{"formula": "SiO2 (α-cristobalite) (101) having 4.9 F per nm², with HF added at 0.6 per nm²", "case": "recoil ejection of OH from the surface, COM kick to OH along the outward normal, E_recoil = 8.219 eV, 1 O-Si bond to slab, group's O at depth 0.61 Å from topmost atom, A_cell = 1.63 nm², T = 0 K, one run", "xc": "r2SCAN molecular dynamics", "max. OH restoring force [eV/Å]": 4.69, "outward z-displacement of OH at the point of maximum force [Å]": 0.71, "ejection angle from the surface normal as the OH clears the surface [degrees]": 53, "lateral center-of-mass kinetic energy of OH upon detachment from the surface [eV]": 0.54, "rovibrational kinetic energy of OH as it clears the surface [eV]": 0.06, "substrate kinetic energy as OH escapes from the surface [eV]": 0.87}